{"formula": "Zr4N4BrClI2", "sg": "Fmm2", "xc": "r2SCAN+D3(BJ)", "ΔH_mix relative to Zr2N2BrI (Pmm2) and Zr2N2ClI (Pmm2) [meV per atom]": 0.051}